* BaCuIn2Ge (space group No. 107): r2SCAN interband part of Im ε(ω) at a photon energy of 0.5 eV 25, interband part of Im ε(ω) at a photon energy of 0.75 eV 18, interband part of Im ε(ω) at a photon energy of 1 eV 11, interband part of Im ε(ω) at a photon energy of 1.25 eV 20, interband part of Im ε(ω) at a photon energy of 1.5 eV 24, interband part of Im ε(ω) at a photon energy of 2 eV 25
* YSc4Pd5 (space group P4/mmm): r2SCAN interband part of Im ε(ω) at a photon energy of 3 eV 4.5, interband part of Im ε(ω) at a photon energy of 5 eV 13
* LaScNi2Si4 (space group No. 38): r2SCAN interband part of Im ε(ω) at a photon energy of 0.5 eV 46, interband part of Im ε(ω) at a photon energy of 0.75 eV 25, interband part of Im ε(ω) at a photon energy of 1 eV 19, interband part of Im ε(ω) at a photon energy of 1.25 eV 20, interband part of Im ε(ω) at a photon energy of 1.5 eV 18, interband part of Im ε(ω) at a photon energy of 2 eV 19
* PdRhSe4 (space group No. 10): r2SCAN+rVV10 interband part of Im ε(ω) at a photon energy of 3 eV 14, interband part of Im ε(ω) at a photon energy of 5 eV 4.3
* Mg2Pt3Ge (space group No. 166): r2SCAN interband part of Im ε(ω) at a photon energy of 0.5 eV 54, interband part of Im ε(ω) at a photon energy of 0.75 eV 43, interband part of Im ε(ω) at a photon energy of 1 eV 36, interband part of Im ε(ω) at a photon energy of 1.25 eV 35, interband part of Im ε(ω) at a photon energy of 1.5 eV 34, interband part of Im ε(ω) at a photon energy of 2 eV 21
* ordered Zr0.5Ti0.5B2 (space group No. 71): r2SCAN interband part of Im ε(ω) at a photon energy of 0.5 eV 30, interband part of Im ε(ω) at a photon energy of 0.75 eV 35, interband part of Im ε(ω) at a photon energy of 1 eV 36, interband part of Im ε(ω) at a photon energy of 1.25 eV 33, interband part of Im ε(ω) at a photon energy of 1.5 eV 28, interband part of Im ε(ω) at a photon energy of 2 eV 22
* Sr2FeTcO6 (space group No. 87): r2SCAN+U interband part of Im ε(ω) at a photon energy of 0.5 eV 1.8, interband part of Im ε(ω) at a photon energy of 0.75 eV 0.39, interband part of Im ε(ω) at a photon energy of 1 eV 0.12, interband part of Im ε(ω) at a photon energy of 1.25 eV 0.03, interband part of Im ε(ω) at a photon energy of 1.5 eV 0.75, interband part of Im ε(ω) at a photon energy of 2 eV 2.4
* ScZrZn2 (space group No. 123): r2SCAN interband part of Im ε(ω) at a photon energy of 3 eV 14, interband part of Im ε(ω) at a photon energy of 5 eV 6.1
* Y8Si3Te3Se (space group R-3m): r2SCAN+rVV10 interband part of Im ε(ω) at a photon energy of 3 eV 7.5, interband part of Im ε(ω) at a photon energy of 5 eV 8.1
* Y4Ag3In (space group No. 166): r2SCAN interband part of Im ε(ω) at a photon energy of 0.5 eV 55, interband part of Im ε(ω) at a photon energy of 0.75 eV 26, interband part of Im ε(ω) at a photon energy of 1 eV 16, interband part of Im ε(ω) at a photon energy of 1.25 eV 14, interband part of Im ε(ω) at a photon energy of 1.5 eV 13, interband part of Im ε(ω) at a photon energy of 2 eV 11
* CaHfCu2 (space group No. 123): r2SCAN interband part of Im ε(ω) at a photon energy of 3 eV 7.9, interband part of Im ε(ω) at a photon energy of 5 eV 8.3
* Pd6Cu5Bi (space group No. 65): r2SCAN interband part of Im ε(ω) at a photon energy of 3 eV 9.6, interband part of Im ε(ω) at a photon energy of 5 eV 5.9
* TiPd6Al (space group P4/mmm): r2SCAN interband part of Im ε(ω) at a photon energy of 3 eV 17, interband part of Im ε(ω) at a photon energy of 5 eV 5.5
* La2Pd6Al (space group No. 166): r2SCAN interband part of Im ε(ω) at a photon energy of 3 eV 15, interband part of Im ε(ω) at a photon energy of 5 eV 9.6
* In3Ga3Sn (space group No. 176): r2SCAN interband part of Im ε(ω) at a photon energy of 0.5 eV 224, interband part of Im ε(ω) at a photon energy of 0.75 eV 129, interband part of Im ε(ω) at a photon energy of 1 eV 73, interband part of Im ε(ω) at a photon energy of 1.25 eV 55, interband part of Im ε(ω) at a photon energy of 1.5 eV 40, interband part of Im ε(ω) at a photon energy of 2 eV 15
* Y2Ag3 (space group I4/mmm): r2SCAN interband part of Im ε(ω) at a photon energy of 3 eV 10, interband part of Im ε(ω) at a photon energy of 5 eV 6.6
* LaAg7Ga5 (space group No. 44): r2SCAN interband part of Im ε(ω) at a photon energy of 0.5 eV 121, interband part of Im ε(ω) at a photon energy of 0.75 eV 90, interband part of Im ε(ω) at a photon energy of 1 eV 66, interband part of Im ε(ω) at a photon energy of 1.25 eV 47, interband part of Im ε(ω) at a photon energy of 1.5 eV 37, interband part of Im ε(ω) at a photon energy of 2 eV 21
* Cu8Au4In (space group Pmm2): r2SCAN interband part of Im ε(ω) at a photon energy of 0.5 eV 128, interband part of Im ε(ω) at a photon energy of 0.75 eV 51, interband part of Im ε(ω) at a photon energy of 1 eV 23, interband part of Im ε(ω) at a photon energy of 1.25 eV 14, interband part of Im ε(ω) at a photon energy of 1.5 eV 12, interband part of Im ε(ω) at a photon energy of 2 eV 13
* TmIr3B2 (space group No. 191): r2SCAN interband part of Im ε(ω) at a photon energy of 0.5 eV 64, interband part of Im ε(ω) at a photon energy of 0.75 eV 38, interband part of Im ε(ω) at a photon energy of 1 eV 24, interband part of Im ε(ω) at a photon energy of 1.25 eV 20, interband part of Im ε(ω) at a photon energy of 1.5 eV 18, interband part of Im ε(ω) at a photon energy of 2 eV 17
* Sr3Ag2Al7 (space group R-3m): r2SCAN interband part of Im ε(ω) at a photon energy of 3 eV 12, interband part of Im ε(ω) at a photon energy of 5 eV 4.0
* CuGaSn (space group No. 166): r2SCAN interband part of Im ε(ω) at a photon energy of 0.5 eV 43, interband part of Im ε(ω) at a photon energy of 0.75 eV 17, interband part of Im ε(ω) at a photon energy of 1 eV 13, interband part of Im ε(ω) at a photon energy of 1.25 eV 18, interband part of Im ε(ω) at a photon energy of 1.5 eV 41, interband part of Im ε(ω) at a photon energy of 2 eV 37
* Sr2PdCu4Si3 (space group No. 115): r2SCAN interband part of Im ε(ω) at a photon energy of 3 eV 7.4, interband part of Im ε(ω) at a photon energy of 5 eV 6.4
* Ru2ZrSi (space group No. 63): r2SCAN interband part of Im ε(ω) at a photon energy of 3 eV 19, interband part of Im ε(ω) at a photon energy of 5 eV 12
* Y3Pd2Au (space group No. 11): r2SCAN interband part of Im ε(ω) at a photon energy of 3 eV 8.1, interband part of Im ε(ω) at a photon energy of 5 eV 6.1